## Cu4Si6Zr3 (107) (I4/mmm), top layer Cu, then ZrSi
r2SCAN results
average surface stress (f_xx + f_yy)/2 (positive in tension): 0.5 N/m

## Fe10O11 (P-1), (010) surface, ending in O over Fe and O
r²SCAN+U results
average surface stress (f_xx + f_yy)/2 (positive in tension): 1.0 N/m

## indium metal (001) (I4/mmm), top layer In, then In
r2SCAN results
average surface stress (f_xx + f_yy)/2 (positive in tension): 0.3 N/m

## Al4AuCaGe2 (10-11) (R-3m), top layer a half layer of Ca, then Al
r2SCAN results
average surface stress (f_xx + f_yy)/2 (positive in tension): 0.5 N/m

## AlBiCdTe (11-20) (R3m), top layer AlBiCdTe, then AlBiCdTe
r²SCAN+rVV10 results
average surface stress (f_xx + f_yy)/2 (positive in tension): 0.5 N/m

## La3Co2Al3 (C2/m), (20-1) surface, ending in half a plane of La over La and Al
r2SCAN results
average surface stress (f_xx + f_yy)/2 (positive in tension): 1.0 N/m

## Zr2TaC2 (C2/c), (131) surface, ending in Ta over Zr4C4
r2SCAN results
average surface stress (f_xx + f_yy)/2 (positive in tension): 3.0 N/m

## InNbRu2 (100) (Fm-3m), top layer a half layer of Ru, then NbIn
r2SCAN results
average surface stress (f_xx + f_yy)/2 (positive in tension): 1.9 N/m

## BLaNRu (001) (P4/nmm), top layer N, then La
r2SCAN results
average surface stress (f_xx + f_yy)/2 (positive in tension): 3.0 N/m

## GaLaS4Sr (001) (P2_1/m), top layer Sr, then S
r²SCAN+rVV10 results
average surface stress (f_xx + f_yy)/2 (positive in tension): 0.1 N/m

## Al5Ge5V2 (010) (Cmcm), top layer Al, then Ge and 2 Al
r2SCAN results
average surface stress (f_xx + f_yy)/2 (positive in tension): 1.5 N/m

## Pb2Pd3Se2 (0001) (R-3m), top layer a half layer of Pb, then Se
r2SCAN results
average surface stress (f_xx + f_yy)/2 (positive in tension): 0.7 N/m